Q: What does r²SCAN+rVV10 give for tricarbonyl(trimethylenemethane)ruthenium adsorbed on a full inhibitor layer of 1-octanethiol (bound by OctSH → C8H17S* + ½ H2; 5.7 per nm²) on bare Ru(0001) surface (slab cell with a surface area of 1.57 nm²)?
A: The closest approach of the molecule's O to any inhibitor H atom is 2.63 Å, the height of the precursor Ru atom above the topmost heavy atom of the undisturbed layer is 3.8 Å and the Bader net charge of the adsorbate is -0.02 e.

Q: What does r²SCAN+rVV10 give for Mo(CO)6 adsorbed on a full inhibitor layer of pivalic acid (bound by tBuCOOH → C5H9O2* + ½ H2; 3.9 per nm²) on bare (100) face of TiN (slab cell with a surface area of 1.78 nm²) (remark: its electronic state is in doubt; the reference layer relaxed to a lower form)?
A: The closest approach of the molecule's O to any inhibitor H atom is 2.58 Å, the height of the precursor Mo atom above the topmost heavy atom of the undisturbed layer is 3.7 Å and the Bader net charge of the adsorbate is -0.02 e.

Task: estimate the r²SCAN+rVV10 result for Mo(CO)6 adsorbed on a full inhibitor layer of octylphosphonic acid (bound by OctPO3H2 → PC8H18O3* + ½ H2; 5.9 per nm²) on bare Mo(110) surface (slab cell with a surface area of 1.54 nm²).
Answer: closest approach of the molecule's O to any inhibitor H atom 2.60 Å, height of the precursor Mo atom above the topmost heavy atom of the undisturbed layer 3.9 Å and Bader net charge of the adsorbate -0.07 e

Q: What does r²SCAN+rVV10 give for bis(acetylacetonato)dicarbonylruthenium adsorbed on a full inhibitor layer of butanethiol (bound by BuSH → C4H9S* + ½ H2; 6.1 per nm²) on bare Cu(111) surface (slab cell with a surface area of 1.48 nm²)?
A: The closest approach of the molecule's O to any inhibitor H atom is 2.58 Å, the height of the precursor Ru atom above the topmost heavy atom of the undisturbed layer is 4.2 Å and the Bader net charge of the adsorbate is 0.00 e.

Task: estimate the r²SCAN+rVV10 result for Mo(CO)6 adsorbed on a full inhibitor layer of 1-octanethiol (bound by OctSH → C8H17S* + ½ H2; 6.1 per nm²) on bare W(110) surface (slab cell with a surface area of 1.48 nm²).
Answer: closest approach of the molecule's O to any inhibitor H atom 2.67 Å, height of the precursor Mo atom above the topmost heavy atom of the undisturbed layer 4.3 Å and Bader net charge of the adsorbate -0.03 e